Simulation summary

compound & space group & system & theory & closest silicon–aluminum distance, charge state +1 [Å] & Si displacement from the ideal lattice site, charge state +1 [Å] & closest silicon–aluminum distance, charge state 0 [Å] & Si displacement from the ideal lattice site, charge state 0 [Å] & closest silicon–aluminum distance, charge state -1 [Å] & Si displacement from the ideal lattice site, charge state -1 [Å] \\
\hline
ordered In$_{0.5}$Al$_{0.5}$P & P$\bar{4}$m2, tetragonal & silicon atom occupying a phosphorus lattice site (SiP) & DD-RSH-CAM & 2.44 & 0.22 & 2.43 & 0.12 & 2.41 & 0.02 \\